Computed values

[r2SCAN+rVV10 shifted to the HSE06 gap] CsGaGeSe₃ (Cmcm): calculated excess of the optical onset over the energy gap = 0.40 eV, direct absorption edge (α = 10 μm⁻¹) = 1.47 eV, optical absorption coefficient for vertical transitions at a wavelength of 589 nm = 11 per μm, η_max of an ideal 0.5 μm thick solar cell (direct transitions only) = 21.0 %
[DFT (r2SCAN)] intermetallic HfNi₄Al₈ (I4/mmm): absorption cross section per particle volume (C_abs/V) for a small sphere immersed in water, 400 to 700 nm = 16 μm²/μm³, absorption cross section per particle volume (C_abs/V) for a small sphere immersed in water, 700 to 1350 nm = 5.3 μm²/μm³
[DFT (r2SCAN)] Sr₃CoON₂ (P4/mmm): average electron effective mass = 5.80 m_e
[r2SCAN+rVV10] thallium chromium telluride Tl₂Cr₃Te₆ (C2/m): centroid of the occupied Te 5s PDOS (E_F = 0) = -11.09 eV, number of electrons in occupied 5p states per Te atom = 4.4, centroid of the occupied Te 5p PDOS (E_F = 0) = -2.60 eV
[DFT (r2SCAN)] Hf2Fe3Ir (R-3m) (remark: metallic, and in good metals electrons carry most of the heat): bulk-to-shear modulus ratio = 1.89, longitudinal elastic wave velocity (v_l) = 4.84 km/s, shear wave velocity = 2.70 km/s, average sound velocity = 3.01 km/s, Debye temp. = 361 K, lower limit of lattice thermal conductivity = 0.93 W/mK
[DFT (r2SCAN)] intermetallic NiPd₄Au₃ (I4/mmm): formation energy from the elements = -0.05 eV/atom
[DFT (r2SCAN)] UNpFeIr (F-43m): nearest-neighbour bond length d(Fe–Ir) = 2.80 Å, nearest-neighbour bond length d(Np–Fe) = 2.80 Å, nearest-neighbour bond length d(U–Np) = 2.80 Å
[r2SCAN+rVV10] Cs3Dy3ZrS8 (R-3m): mean atomic volume = 29.4 Å^3/atom
[DFT (r2SCAN)] intermetallic Ta₃Rh₄Pd (Pmma): formation energy from the elements = -0.50 eV/atom
[DFT (r2SCAN)] strontium scandium neptunium oxide SrScNpO₆ (P-31c): number of electrons in occupied 3d states per Sc atom = 1.2, occupied Sc 3d band centre relative to the VBM = -2.20 eV, number of electrons in occupied 6d states per Np atom = 1.7, occupied Np 6d band centre relative to the VBM = -3.22 eV, number of electrons in occupied 5f states per Np atom = 3.5, occupied Np 5f band centre relative to the VBM = -1.86 eV
[DFT (r2SCAN)] Pd4Pt3Zn (C2/m): (ρλ)_max (worst transport axis) = 12.6 ×10⁻¹⁶ Ω m², transport spin polarisation = 17 %
[DFT (r2SCAN)] intermetallic MoCrPt₆ (P4/mmm): DOS at the Fermi level = 0.71 per eV per atom